Calculated properties

| Crystal | Symmetry | Functional | Density of electronic states at ε_F [per eV per atom] |
|---|---|---|---|
| Bi2ZnTi4 | I4/mcm, #140 | r²SCAN | 0.62 |
| RuCoTiSi | F-43m, #216 | r²SCAN | 0.32 |
| Al4Au3Sr2Sb | P-4m2, #115 | r²SCAN | 0.40 |
| CdCu2Ce2 | C2/m, #12 | r²SCAN | 0.93 |